Computed values

Compound & Case & Theory & Remark & Result \\
\hline
Al2O3/Al0.25Ga0.75N(0001) & O vacancy (charge +2; 3.6 Å into the amorphous Al2O3 from the interface at the Ga face (0001) of Al0.25Ga0.75N; nearest its centre are Al at 2.1 Å, O at 2.2 Å and Al at 2.2 Å) in a stack & PBEsol on HSE06 geometries & atoms' shifts narrowly missed their lab check; one small model of the interface; the glass has partly ordered; includes a wider rearrangement of the stack & initial-state Al 2p binding-energy shift caused by the defect (one atom 2.1 Å from the defect's centre) 0.53 eV; initial-state O 1s binding-energy shift caused by the defect (one atom 2.2 Å from the defect's centre) 1.17 eV; initial-state Al 2p binding-energy shift caused by the defect (one atom 2.2 Å from the defect's centre) 1.24 eV; initial-state O 1s binding-energy shift caused by the defect (one atom 2.3 Å from the defect's centre) 0.73 eV; initial-state O 1s binding-energy shift caused by the defect (one atom 2.4 Å from the defect's centre) 1.23 eV; initial-state O 1s binding-energy shift caused by the defect (one atom 2.5 Å from the defect's centre) 0.59 eV \\
Al2O3 (amorphous) on (001) SnO & regular Sn-Al bond with added H (charge +1; 0.3 Å into the SnO from the interface; nearest its centre are Al at 1.3 Å, O at 1.7 Å and H at 1.8 Å) in a stack & PBEsol on HSE06+D3(BJ) geometries & atoms' shifts narrowly missed their lab check; one small model of the interface; the passivant doesn't stay bonded at the defect; the named bond stays whole, and another breaks & initial-state Al 2p binding-energy shift caused by the defect (one atom 1.3 Å from the defect's centre) 0.52 eV; initial-state O 1s binding-energy shift caused by the defect (one atom 1.7 Å from the defect's centre) 1.48 eV; initial-state Sn 3d binding-energy shift caused by the defect (one atom 1.9 Å from the defect's centre) 0.07 eV; initial-state O 1s binding-energy shift caused by the defect (one atom 2.4 Å from the defect's centre) 0.54 eV; initial-state O 1s binding-energy shift caused by the defect (one atom 2.8 Å from the defect's centre) 0.37 eV; initial-state O 1s binding-energy shift caused by the defect (one atom 2.9 Å from the defect's centre, the lower in value of 2 sorts there) 0.09 eV \\